Crystal; Space group; System; Functional; Remark; Excess energy over the bulk crystal (0 K) [eV/atom]; Excess energy per nominal surface area (0 K) [J/m²]
rhodium metal; Fm-3m; freestanding 0.95 nm thick membrane with (100) surface orientation, made, 5-layer slab; RPBE on rescaled r2SCAN geometries; not checked against measurements; 0.393; 2.12
TiSi2; Fddd; free-standing 2.34 nm thick (001) film, with a the shortest axis and c the longest, 11 atomic layers; PBEsol on rescaled r2SCAN geometries; not checked against measurements; 0.158; 2.14